{"compound": "Si", "space_group": "Fd-3m", "system": "Mg_Si at a 60-degree perfect dislocation, Burgers vector 1/2⟨110⟩, line along ⟨110⟩, glide plane (111), core structure: glide set, with a 5/7 ring and its core atoms paired along the line, one defect per 15.4 Å of line", "method": "HSE06 on r²SCAN geometries", "remark": "the same calculation in r2SCAN missed its lab check", "dislocation binding energy for a Fermi level 0.23 eV above the valence band maximum, positive if attractive [eV]": 2.24, "dislocation binding energy for a Fermi level 0.73 eV above the valence band maximum, positive if attractive [eV]": 1.73}